Calculated properties

Compound, Space group, Theory, Result
Hf2ZrFe, Cmcm, DFT-r2SCAN, modulus of the zirconium nuclear quadrupole coupling e²Qq/h 29.1 MHz; frequency of the uppermost Zr NQR line 8.34 MHz; principal EFG component V_zz at the Fe site 5.01 ×10²¹ V/m²; iron electric field gradient (EFG) asymmetry parameter 0.14
MgHfZn17, R3m, DFT-r2SCAN, modulus of the hafnium nuclear quadrupole coupling e²Qq/h 387 MHz; frequency of the uppermost Hf NQR line 83.0 MHz
Hf2MnCo2Al5, P4/mbm, DFT-r2SCAN, modulus of the manganese nuclear quadrupole coupling e²Qq/h 9.18 MHz; frequency of the uppermost Mn NQR line 2.76 MHz; principal EFG component V_zz at the Co site 1.31 ×10²¹ V/m²; cobalt electric field gradient (EFG) asymmetry parameter 0.17; modulus of the cobalt nuclear quadrupole coupling e²Qq/h 13.3 MHz; frequency of the uppermost Co NQR line 2.85 MHz
Sr2CaCu, Cmcm, DFT-r2SCAN, modulus of the calcium nuclear quadrupole coupling e²Qq/h 1.15 MHz; frequency of the uppermost Ca NQR line 0.247 MHz; principal EFG component V_zz at the Cu site -2.75 ×10²¹ V/m²; copper electric field gradient (EFG) asymmetry parameter 0.64; modulus of the copper nuclear quadrupole coupling e²Qq/h 14.6 MHz; frequency of the uppermost Cu NQR line 7.80 MHz
SrMnHf2N4, Cmcm, DFT-r2SCAN, modulus of the manganese nuclear quadrupole coupling e²Qq/h 20.4 MHz; frequency of the uppermost Mn NQR line 5.59 MHz; principal EFG component V_zz at the Hf site 7.52 ×10²¹ V/m²; hafnium electric field gradient (EFG) asymmetry parameter 0.16; modulus of the hafnium nuclear quadrupole coupling e²Qq/h 613 MHz; frequency of the uppermost Hf NQR line 131 MHz
TiNb2Al2, P4/mbm, DFT-r2SCAN, modulus of the niobium nuclear quadrupole coupling e²Qq/h 32.8 MHz; frequency of the uppermost Nb NQR line 5.27 MHz; principal EFG component V_zz at the Al site 0.60 ×10²¹ V/m²; aluminum electric field gradient (EFG) asymmetry parameter 0.17; modulus of the aluminum nuclear quadrupole coupling e²Qq/h 2.14 MHz; frequency of the uppermost Al NQR line 0.638 MHz
HfZr2S6, C2/m, r2SCAN+rVV10, modulus of the zirconium nuclear quadrupole coupling e²Qq/h 2.60 MHz; frequency of the uppermost Zr NQR line 0.781 MHz
CaAg10In2, Fmmm, DFT-r2SCAN, modulus of the indium nuclear quadrupole coupling e²Qq/h 90.9 MHz; frequency of the uppermost In NQR line 15.0 MHz
CoPt6Ge, Fmmm, DFT-r2SCAN, modulus of the germanium nuclear quadrupole coupling e²Qq/h 16.5 MHz; frequency of the uppermost Ge NQR line 2.56 MHz
RbLiSi2O5, P21, DFT-r2SCAN, modulus of the lithium nuclear quadrupole coupling e²Qq/h 0.208 MHz; frequency of the uppermost Li NQR line 0.109 MHz
BaCaGa, P4/nmm, DFT-r2SCAN, modulus of the calcium nuclear quadrupole coupling e²Qq/h 0.448 MHz; frequency of the uppermost Ca NQR line 0.096 MHz; principal EFG component V_zz at the Ga site -0.94 ×10²¹ V/m²; gallium electric field gradient (EFG) asymmetry parameter 0.00; modulus of the gallium nuclear quadrupole coupling e²Qq/h 3.90 MHz; frequency of the uppermost Ga NQR line 1.95 MHz
PdCrTiO6, P42nm, DFT-r2SCAN, modulus of the titanium nuclear quadrupole coupling e²Qq/h 11.7 MHz; frequency of the uppermost Ti NQR line 2.45 MHz